Calculated properties

Formula & Space group & Method & Volume-normalized absorption cross section of a small nanosphere in water (400–700 nm) [μm²/μm³] & Volume-normalized absorption cross section of a small nanosphere in water (700–1350 nm) [μm²/μm³] \\
\hline
cubic ScFeCo4 & F-43m & DFT (r2SCAN) & 13 & 3.5 \\
rhombohedral Zr5C4N & R-3m & DFT (r2SCAN) & 13 & 8.5 \\
orthorhombic Pd6Au5Sn & Immm & DFT (r2SCAN) & 21 & 4.7 \\
rhombohedral NiPt3 & R-3m & DFT (r2SCAN) & 13 & 2.4 \\
ScZr2P3 & Pnma & DFT (r2SCAN) & 16 & 13 \\
tetragonal Ti2MoAl & P4/mmm & DFT (r2SCAN) & 9.8 & 4.1 \\
tetragonal Ca3HfPd4 & P4/mmm & DFT (r2SCAN) & 37 & 4.0 \\
tetragonal Hf4NbIn3 & P4/mmm & DFT (r2SCAN) & 12 & 4.4 \\
HfPd2Pt5 & Fmmm & DFT (r2SCAN) & 12 & 2.9 \\
monoclinic Tm4Ni2InGe4 & C2/m & DFT (r2SCAN) & 13 & 4.9 \\
Ca2CuAl & Amm2 & DFT (r2SCAN) & 39 & 5.9 \\
monoclinic VMoNi4 & C2/m & DFT (r2SCAN) & 8.0 & 3.4 \\
Sc2OsIr & Fm-3m & DFT (r2SCAN) & 15 & 8.2 \\
tetragonal Ba2CaAu2 & P4/mbm & DFT (r2SCAN) & 54 & 6.2 \\
cubic Na15Pb4 & I-43d & DFT (r2SCAN) & 25 & 5.0 \\
tetragonal LaZn2Ga2 & I4/mmm & DFT (r2SCAN) & 13 & 5.2 \\
monoclinic W5Mo7 & C2/m & DFT (r2SCAN) & 9.2 & 5.0 \\
monoclinic Hf3As & C2/c & DFT (r2SCAN) & 15 & 4.8 \\
monoclinic Hf2Ni5Cu2 & C2/m & DFT (r2SCAN) & 15 & 3.8 \\
rhombohedral PdPt2In4 & R-3m & DFT (r2SCAN) & 20 & 4.4 \\
tetragonal Y3ZrCu4 & P4/mmm & DFT (r2SCAN) & 26 & 7.3 \\
tetragonal Ca2RuO4 & I4/mmm & DFT (r2SCAN) & 6.5 & 16 \\
V2Cr3Ge & P63/mmc & DFT (r2SCAN) & 8.7 & 2.9 \\
tetragonal LaPd6Zn & P4/mmm & DFT (r2SCAN) & 13 & 5.1 \\
tetragonal BaAu2GaSn & P4/nmm & DFT (r2SCAN) & 22 & 4.9 \\
tetragonal Pd5Ag2Sb & I4/mmm & DFT (r2SCAN) & 18 & 3.9 \\
hexagonal LaYPd4Ga2 & P-6m2 & DFT (r2SCAN) & 25 & 5.1 \\
orthorhombic Ni5IrZn6 & Cmmm & DFT (r2SCAN) & 23 & 5.6 \\
tetragonal TiTaPdCu & P4mm & DFT (r2SCAN) & 12 & 3.7 \\
orthorhombic MgCoGe2 & Cmcm & DFT (r2SCAN) & 10 & 4.5 \\
tetragonal Sr2Ag3ZnAl4 & P-4m2 & DFT (r2SCAN) & 27 & 4.9 \\
monoclinic CoTh2Br2 & C2/m & r²SCAN+rVV10 & 13 & 7.7 \\